Computed values

formula, space group, system, theory, result
Y2GaSn2As, Amm2, -, PBE, density of states within about 0.2 eV of the Fermi level 0.419 states/eV per atom
cubic Cs3AlF6, Fm-3m, +0.5% uniaxial strain along [110], PBEsol, density 4.572 g/cm³; mean distance to the nearest neighbour 2.212 Å; shortest distance from Cs to its first shell of neighbours 2.782 Å; longest distance from Cs to its first shell of neighbours 3.312 Å; mean transverse strain -0.217 %